DFT results

- NH₃* + O* → NH₂* + OH* step on the (100) surface of Ir: harmonic transition-state theory on r2SCAN+rVV10//rev-vdW-DF2 (remark: the same calculation in rev-vdW-DF2 missed its lab check on barriers; a lower minimum lies just before the saddle) log₁₀(k1/s⁻¹), forward step, per site with θ = 1 for each adsorbed reactant, T = 200 °C 7.1, log₁₀(k1/s⁻¹), forward step, per site with θ = 1 for each adsorbed reactant, T = 300 °C 8.0, log₁₀(k1/s⁻¹), forward step, per site with θ = 1 for each adsorbed reactant, T = 400 °C 8.6
- reaction Ru(PhEt)* → Ru* + PhEt* on Ru(10-11), PhEt: ethylbenzene: harmonic transition-state theory on rev-vdW-DF2 (remark: this method missed its lab check on barriers; DFT didn't follow the whole path) log10 of the rate constant of the forward reaction in s⁻¹ at 200 °C 2.6, log10 of the rate constant of the forward reaction in s⁻¹ at 300 °C 4.4, log10 of the rate constant of the forward reaction in s⁻¹ at 400 °C 5.6, log10 of the reverse rate coefficient in s⁻¹ per surface site at 300 °C, for unit coverages of the reacting species 0.4